Pb2MgS3 (lead magnesium sulfide) [I4/mmm, #139] / HSE06 / theoretical band-gap energy 1.79 eV
AgAuZnSiS4 [I-4] / GW (G0W0@HSE06) / theoretical band-gap energy 2.17 eV
intermetallic Hf2OsAl3 [P63/mmc, #194] / HSE06 / theoretical band-gap energy 0.00 eV
GeIBr [C2/m, #12] / HSE06 / theoretical band-gap energy 2.73 eV
C14H24Si2 [C2/m, #12] / AK13 / theoretical band-gap energy 5.15 eV
ScGaCl6 [C2] / rev-vdW-DF2 / theoretical band-gap energy 3.08 eV
Ba2TiSnO6 (barium titanium tin oxide) [P4/mmm, #123], +1.8% shear strain between [001] and [110] / TASK / theoretical band-gap energy 3.56 eV
C6H7NO3 [P21/m, #11], at 6 GPa / HSE06+D3(BJ) / theoretical band-gap energy 3.70 eV
Ge2SnSSe5 [Cm, #8], on the lattice of Hf2SnSSe5 / SCAN+rVV10 / theoretical band-gap energy 0.42 eV
BaIrSn [P4/nmm], on the lattice of BaIrGe / SCAN / theoretical band-gap energy 0.00 eV
BaHgGe [P63/mmc] / HSE06 / theoretical band-gap energy 0.00 eV
YIn3N4 [Pm-3m] / PBEsol / theoretical band-gap energy 0.00 eV
intermetallic Mn3Sn [P63/mmc, #194], at 6 GPa / HSE06 / theoretical band-gap energy 0.00 eV
BiAlSiS [P3m1, #156] / HSE06+D3(BJ) / theoretical band-gap energy 0.69 eV
SnGeSeTe [Pmmm, #47] / r2SCAN / theoretical band-gap energy 0.00 eV
NbIrSi (niobium iridium silicide) [F-43m, #216], on the lattice of NbIrGe / r²SCAN+SOC / theoretical band-gap energy 0.71 eV